At the r²SCAN level, ThPt2 (space group Fd-3m) (fixed ThIr2 cell) (remark: doubtful: differences from other cells or methods may come from unequal k-meshes, smearings or other settings) shows a G_Hill of 88.88 GPa, an E_VRH of 236.4 GPa, an elastic stiffness coefficient c11 of 327.0 GPa, an elastic stiffness coefficient c12 of 184.0 GPa and an elastic stiffness coefficient c44 of 102.8 GPa. At the PBEsol level, TiReSe3Te (space group P3m1) (pressurized to 6 GPa) shows a N(E) within ~0.2 eV of E_F of 0.766 states/eV per atom. At the PBE+D3(BJ) level, In2SeS (space group R3m) (+1.5% (0001) biaxial strain) shows an average volume per atom of 28.2 Å^3/atom. According to GW (G0W0@PBE), In2Ga2SSe3 (space group P3m1) (pressurized to 1 GPa) has a computed VBM–CBM gap of 1.37 eV. According to PET-OMAD-S (machine-learned potential), Cd3BeS3Se (space group R3m) has an average volume per atom of 22.4 Å^3/atom. At the PBE+U level, MgMn4O5 (space group P3m1) shows a cell parameter a of 3.433 Å and a cell parameter along the c axis of 26.91 Å. According to RPBE, InGa2N3 (space group P3m1) has a computed VBM–CBM gap of 0.53 eV. At the RPBE level, WMoO6 (space group Amm2) (remark: doubtful) shows a hole effective mass m_h* harmonically averaged over directions of 1.829 m_e. According to PBEsol, RuAs (ruthenium monoarsenide) (space group Pnma) (ε_[001] = -2%, uniaxial) has an average volume per atom of 14.9 Å^3/atom. At the rSCAN level, Ta2Mo (space group P-3m1) (fixed W2Mo cell) shows a N(E) within ~0.2 eV of E_F of 0.836 states/eV per atom and a Fermi velocity averaged over the Fermi surface of 4.972 10⁵ m/s. At the MACE-MPA-0 (machine-learned potential) level, SrAl2HfO6 (space group P-3m1) shows a bulk modulus K of 150 GPa. At the PET-OMAD-S (machine-learned potential) level, anti-Ruddlesden-Popper Ca4P2O shows an average volume per atom of 21.1 Å^3/atom.